clean W(110) surface, reaction Ru(EtCp)2 → C14H17Ru* + H* (by C-H scission; Ru(EtCp)2 = bis(ethylcyclopentadienyl)ruthenium) at a full inhibitor layer of ethanol (bound by EtOH → C2H5O* + ½ H2; 6.7 per nm²), supercell area 1.48 nm², p<sub>gas</sub> = 10 Pa
functional: transition-state theory on rev-vdW-DF2//r2SCAN+rVV10
remark: not checked against measurements; an unconfirmed saddle; with estimated vibrations
Arrhenius activation energy referenced to the adsorbed state at 250 °C: 1.98 eV
log k (base 10, k in s⁻¹) for the surface reaction from the adsorbed state at 250 °C: -6.4
log10 of the back-reaction rate constant in s⁻¹ at 250 °C: 10.2
lg of the reactive collision probability at the surface at 250 °C: -20.2

Ni<sub>2</sub>Si (dinickel silicide) (Pnma), (001) face, outer planes as cut: Ni/Si/Ni/Ni at depths of 0.0/0.4/1.0/1.7 Å, axes: 5.0 × 3.7 × 7.0 Å
functional: RPBE//rev-vdW-DF2
remark: not checked against measurements
surface energy: 1.76 J/m2

amorphous HfO2 with 6.7 OH per nm², reaction O-H* + HfCl4 → O-HfCl3* + HCl at a full inhibitor layer of benzenethiol (bound by PhSH + OH* → C6H5S* + H2O; 4.2 per nm²), less one molecule per cell,, 1.19 nm² cell, gas at 10 Pa
functional: transition-state theory on r2SCAN+rVV10
remark: not checked against measurements; a higher saddle may lie on the way; no saddle was found; one patch of a glass that a learned potential made; the products lie above the transition state; with estimated vibrations
log10 of the site-normalised net rate (s⁻¹) at 150 °C, parallel reactions not considered: -4.6
log10 of the site-normalised net rate (s⁻¹) at 250 °C, parallel reactions not considered: -3.0
log10 of the site-normalised net rate (s⁻¹) at 350 °C, parallel reactions not considered: -2.2

amorphous In-Ga-Zn oxide (In:Ga:Zn = 2:2:1), O atom (bonded to 3 In; 3.00 Å from the defect) at interstitial H (charge +1; as a hydroxyl; nearest metals In at 2.6 Å, In at 2.8 Å, In at 2.9 Å, In at 3.0 Å and Ga at 3.1 Å)
functional: HSE06 on r2SCAN geometries
remark: such values missed their lab check; a learned potential made the glass
¹⁷O NMR quadrupolar coupling parameter C_Q: 5.83 MHz

monoclinic (P21/c) HfO2 with N on 3.12% of the anion sites and F on 3.12% of the anion sites, stress-free, Hf32O60N2F2 cell
functional: r2SCAN+rVV10
average QTAIM atomic charge of Hf: 2.71 e
average QTAIM atomic charge of O: -1.36 e
average QTAIM atomic charge of N: -1.75 e
average QTAIM atomic charge of F: -0.81 e

dimerized Si(100) (2×1) with a monolayer of H, one on each dimer atom, Cl atom (in Cl2HMoO; bonded to Mo; one of 2 alike) of reacted MoO2Cl2 (split into Cl2HMoO (with H from the slab, on Si) and O (on Si)), coverage 0.85 × 10¹⁴ cm⁻²
functional: PBEsol ΔSCF on r2SCAN+rVV10 geometries
remark: its lab check passed, but had no case like this; other products may be lower; less sure, as electrons probably drifted into a level that the hole pulls down
Cl 2p3/2 core-level binding energy (CLBE, from the surface's pre-adsorption vacuum level, aligned to one measured peak): 203.71 eV

clean TiN(100) surface, ordered monolayer of the phosphonic acid C2H7O3P (R-PO(OH)2 → RPO3H* + ½ H2, R = ethyl), molecules packed at 4.48 per nm², 2 to a cell
functional: BEEF-vdW on rev-vdW-DF2 geometries
remark: this kind of calculation missed its lab check; such changes were mostly too negative
ΔΦ: 0.53 eV

clean InAs(110), etch step HBr(g) → Br (on 1 In) + H (on 1 As) (HBr splitting its H-Br bond, starting over In and As), surface unit cell of 1.57 nm²
functional: rev-vdW-DF2//r2SCAN+rVV10
remark: not checked against measurements
adsorption energy before reaction (negative if bound): -0.31 eV
reaction energy relative to the separated reactants: -1.25 eV

H interstitial near the amorphous HfO<sub>2</sub>/amorphous In<sub>3</sub>GaZn<sub>2</sub>O<sub>8</sub> interface, 3.0 Å from interface 1 in a-In<sub>3</sub>GaZn<sub>2</sub>O<sub>8</sub>, bonded to 1 O for q = +1 and to 1 Hf + 1 Zn for q = -1
functional: r2SCAN
remark: one site in one model; one charge is only metastable; its depth differs with its charge; the same calculation in HSE06 missed its lab check
Fermi level above the amorphous In<sub>3</sub>GaZn<sub>2</sub>O<sub>8</sub> VBM at which charge states +1 and -1 have equal formation energy: 2.25 eV

cubic indium oxide, Cr at the In position (Cr<sub>In</sub>), charge +1, spin 1, on the In site with 6 O at a mean 2.19 Å, about C2 symmetry, nucleus: In with 6 O at 2.12 to 2.32 Å, 3.37 Å from the atom with the most spin, mean of 2 alike
functional: HSE06
remark: the isotropic part lacks core polarization
Fermi contact hyperfine parameter a of ¹¹⁵In: 31.3 MHz
axial component of the ¹¹⁵In hyperfine tensor, (A∥ − a<sub>iso</sub>)/2: 1.10 MHz

interstitial H near the interface of nitrided SiO2 on 4H-SiC(11-20), 3.8 Å into the 4H-SiC from interface 2, bonded to 1 C + 1 Si at charge +1, bonded to 3 Si at charge -1
functional: r2SCAN
remark: one site in one model; the same calculation in HSE06 missed its lab check
effective electron correlation energy, U_eff, of the defect in charge state 0: -1.19 eV

ligand exchange [CrO<sub>2</sub>(OH)<sub>2</sub>] + Cl⁻ + H⁺ ⇌ [CrO<sub>2</sub>Cl(OH)] + H<sub>2</sub>O in water
functional: PBE0-D3(BJ)/SMD//B3LYP-D4 with no outer waters and a literature proton hydration energy
remark: not checked against measurements, and ωB97M-V/SMD's mean absolute error on binding constants is 8.1 log units
log K value for the reaction at 25 °C: 4.8